compound	case	functional	remark	result	expt.
Mo diffusion along the coincidence interface of Ru(0001) with Ta-terminated WC-type TaN(0001)	domain-matched at 16:13 surface unit cells, 13.9° twist, TaN carrying strains of 2.2% and 2.2%	r2SCAN meta-GGA	this method missed its lab check; an idealized interface; metastable, as the host can rebuild around the defect	Mo–V pair migration energy along [2-1-10] (Ru sites) 2.78 eV; Mo–V pair migration energy along [01-10] (Ru sites) 2.78 eV	-
SiO2 on the (0001) and (000-1) surfaces of 4H-SiC	interstitial C (charge 0; spin moment 2 μB; 6.8 Å into the 4H-SiC from the interface at the Si face (0001) of 4H-SiC; nearest its centre are C at 0.0 Å, C at 1.4 Å and Si at 1.8 Å) in a stack	PBEsol on HSE06 geometries	atoms' shifts narrowly missed their lab check; one small model of the interface	defect-induced initial-state Si 2p CLS of a single atom at 3.1 Å from the centre of the defect 0.04 eV; initial-state ΔBE(C 1s) due to the defect (avg. of 3 atoms, 3.1 Å from defect center) 0.19 eV; defect-induced initial-state C 1s CLS of a single atom at 3.2 Å from the centre of the defect 0.18 eV; defect-induced initial-state Si 2p CLS of a single atom at 3.4 Å from the centre of the defect 0.07 eV	-
amorphous InGaZnO4 with 6.9 OH per nm²	band of the In-O stretch of OH bonded to In and Zn (mixed with the Al-O stretch of O bonded to Al, Ga and In; Ga-O stretch of O bonded to Al, Ga and In; 2 modes per cell) at the reacting site after the step O-H* + O-AlMe2* → (O)2AlMe* + CH4 (earlier: AlMe3 monomer binds at O-H and loses Me as CH4), 1.2 nm² cell	r2SCAN+rVV10	such values missed their lab check in r2SCAN+rVV10; one small patch, and a learned potential made the glass; noisy force constants; the product may have lower forms	intensity-weighted band center in the harmonic approximation 472 cm^-1; harmonic frequency of the deuterated isotopologue (D replacing H) 470 cm^-1	-
zircon-type hafnium silicate	Y-P pair (Y_Hf–P_Si), charge +1, spin 1/2, about Cs symmetry, nucleus: Si with 4 O at 1.59 to 1.69 Å, 1.69 Å from the atom with the most spin	r2SCAN on HSE06 geometries	-	Voronoi atomic spin population ρ -0.013 electrons	-
Si–Si bond cleavage in the silicon cluster model SiH3-SiH3 by HF2⁻ in aqueous solution	extra explicit waters: 2, etchant: 1 M, mechanism: associative	DLPNO-CCSD(T)/CBS//B3LYP-D4 plus ωB97M-V/SMD solvation	this method missed its lab check	Gibbs free energy of the reactant complex relative to the separated reactants at 25 °C 31.2 kJ/mol; activation free energy from the separated reactants to the first transition state (Si–F bond formation) at 25 °C 75.5 kJ/mol; free energy of intermediate 1 (adduct) at 25 °C with respect to the separated reactants 69.6 kJ/mol; second-intermediate free energy referenced to the free reactants (bond broken, entering group bonded to the centre, 25 °C) 98.2 kJ/mol; free-energy change from the separated reactants to the third transition state at 25 °C (formation of the Si-F bond and transfer of 3 H) 107.2 kJ/mol; Gibbs free energy of the product complex relative to the separated reactants at 25 °C -78.9 kJ/mol	-
interstitial H near the interfaces of HfO2 over SiO2 on Si(110)	0.1 Å into the Si from interface 1, the upper (110) face of Si against SiO2, bonded to 1 O at charge +1, bonded to 1 Si at charge -1, Fermi level at the VBM of Si, against H2 molecules	HISS	one site in one model; its rebonding leaves an atom further out short of a bond; not checked against measurements	defect formation energy in charge state 0 1.19 eV	-
interstitial oxygen near the interface between amorphous ZrO2 and the underlying amorphous Al2O3	interface 1, depth 5.5 Å into a-Al2O3, CN(Al) = 2 and CN(O) = 1 for charge 0, CN(Al) = 4 for charge -2	TASK	one site in one model; shallow levels aren't counted; includes a wider rearrangement of the stack	stable charge state q at EF = EV (amorphous ZrO2) 0.00 e; stable defect charge for the Fermi level at the bottom of the conduction band of amorphous ZrO2 -2 e	-
SiO2(101) (α-cristobalite, single SiOH: 4.9 nm⁻²)	surface O atom (bonded to Si, and to Mn of the adsorbate; 0.3 Å below the adsorbate-free surface's top heavy atom) beside the adsorbed product of the step O-Mn(EtCp)* + H2S → O-Mn(SH)* + EtCpH (earlier: Mn(EtCp)2 binds at O-H and loses EtCp as EtCpH), adsorption density 0.61 nm⁻²	r2SCAN ΔSCF on r2SCAN+rVV10 geometries	its lab check passed, but had no case like this; the product may have lower forms	binding energy Eb of the oxygen 1s level with respect to the vacuum level of the surface without adsorbates (calibrated to one measured line) 535.97 eV; ΔBE(O 1s) vs. the substrate peak -2.01 eV; initial-state component of the O 1s binding energy shift with respect to the substrate line -1.52 eV; final-state (screening) contribution to the O 1s binding energy shift from the substrate line -0.49 eV	-
adsorbate-free rutile-type TiO2(110)	ordered monolayer of the phosphonic acid C11H25O3P (R-PO(OH)2 → RPO3H* + H*, R = undecyl, H* on a surface anion), surface density 5.23 molecules per nm², 2 in each cell	rev-vdW-DF2	this kind of calculation missed its lab check; sensitive to the slab's thickness; such changes were mostly too negative; not every molecule is bonded to the surface; protons moved, so the layer isn't quite the equation's product	work function change upon coating (vacuum level shift, no band bending) -1.55 eV	-
unpassivated (10-10) face of wurtzite ZnO	ordered monolayer of the thiol C11H22S (R-SH → RS* + H*, R = undec-10-enyl, H* on a surface anion), surface density 2.98 molecules per nm², 1 in each cell	r2SCAN+rVV10 on rev-vdW-DF2 geometries	this kind of calculation missed its lab check; such changes were mostly too negative	work function change upon coating (vacuum level shift, no band bending) -0.98 eV	-
amorphous In-Ga oxide (In:Ga = 1:1)	In atom (bonded to 6 O; to 5 O without the defect; 3.91 Å from the defect) at an O vacancy (charge +2; the missing O was bonded to 1 In and 2 Ga; nearest metals Ga at 1.8 Å, In at 1.9 Å, Ga at 2.9 Å, Ga at 3.2 Å and In at 3.7 Å)	r2SCAN meta-GGA	not checked against measurements; a learned potential made the glass; without the cell's charged background, about 0.2 eV higher per unit of positive charge; with the core hole its sign may differ	ΔEB(In 1s, initial state) with respect to the pristine-film In average 0.09 eV; In 1s BE shift (initial state only, same atom, defective minus pristine) -0.32 eV	-
Si–C bond breaking by HF molecules in aqueous solution for SiF3–C2H5, a cluster model of an unexposed or plasma-treated low-k dielectric film	extra explicit waters: 3, etchant: 1 M, mechanism: associative	ωB97M-V/SMD//B3LYP-D4	this method missed its lab check	Gibbs free energy of the reactant complex relative to the separated reactants at 25 °C 30.8 kJ/mol; free energy of TS1 (Si–F formation with H transfer) relative to the isolated reactants at 25 °C 38.7 kJ/mol; Gibbs energy of the addition intermediate at 25 °C measured from the isolated reactants 25.0 kJ/mol; Gibbs energy of the second transition state relative to the separated reactants (Si-O forms, Si-C breaks and 2 H transfers, 25 °C) 136.5 kJ/mol; Gibbs free energy of the product complex relative to the separated reactants at 25 °C -73.4 kJ/mol	-
aluminum nitride	Li-Hf pair (Li_Al–Hf_Al), global-minimum configuration found for each charge state	r2SCAN meta-GGA	not checked against measurements	V_rel (q = -1, EF = VBM) 9.6 Å³; relaxation volume at charge -1, Fermi level at the bottom of the conduction band 2.8 Å³; formation energy shift per percent of tensile biaxial (001) strain, q = -1, at EF = EV -428 meV/%; minimum ∂E_form/∂ε over orientations, uniaxial tension along [100] with lateral relaxation, charge state -1, Fermi level at Ev -165 meV/%; maximum strain derivative of the defect formation energy over orientations, uniaxial tension along [100], charge state -1, Fermi level at the VBM -147 meV/%	-
hydroxylated (-111) facet of m-HfO2 bearing 2.3 terminal and 2.3 bridging OH groups plus 2.3 adsorbed H2O per nm²	surface O atom (bonded to 2 H and Hf; donating an H bond to O; 0.2 Å below the adsorbate-free surface's top heavy atom) beside intact adsorbed HfCl4, adsorption density 0.76 nm⁻²	PBEsol ΔSCF on r2SCAN+rVV10 geometries	its lab check passed, but had no case like this; a bond of the surface opens	binding energy Eb of the oxygen 1s level with respect to the vacuum level of the surface without adsorbates (calibrated to one measured line) 538.63 eV; ΔBE(O 1s) vs. the substrate peak 3.74 eV	-
V_O near the SiO2/Al0.25Ga0.75N interface on the polar faces of Al0.25Ga0.75N	5.8 Å from the N-face Al0.25Ga0.75N (000-1) interface (interface 2) into the amorphous SiO2, bonded to 2 Si	TASK	one site in one model; shallow levels aren't counted; a nearby site is lower; a lower state of another sort isn't counted	most stable defect charge state with the Fermi energy at the valence-band maximum of Al0.25Ga0.75N 2 e; q (EF at Al0.25Ga0.75N CBM) 0.00 e	-
beta-silicon carbide	Sc on the Si site, spin magnetic moments of 1 and 0 μB in charge states 0 and -1, respectively	HISS	this method missed its lab check	trap level Et − Ev (0/-) 0.81 eV; trap depth Ec − Et (0/-) 1.94 eV	SiC (6H, P63mc): defect level above the valence band 0.24 eV (for Sc, acceptor, first of two levels, thermal ionisation energy); SiC (phase not stated): defect level above the valence band 0.5 eV (for Sc, acceptor, thermal activation energy at low concentration)